First-principles data

Formula, System, Method, Remark, "Binding energy of the Cu 2p3/2 photoemission line (zero at the Fermi level, calibrated using one measured line) [eV]", XPS chemical shift of Cu 2p3/2 from the substrate component [eV], Cu 2p3/2 initial-state shift vs. the substrate line [eV], Final-state component of the Cu 2p3/2 CLS (referenced to the substrate line) [eV]
clean Cu(111), "surface Cu atom (bonded to 9 Cu, and to Zn of the adsorbate; level with the adsorbate-free surface's top heavy atom; one of 3 alike) beside reacted ZnCl2 (split into ClZn (on Cu) and Cl (on Cu)), surface coverage 1.14 nm⁻²", r²SCAN ΔSCF on r²SCAN+rVV10 geometries, "its lab check passed, but had no case like this; other products may be lower", 932.75, -0.05, -0.07, 0.02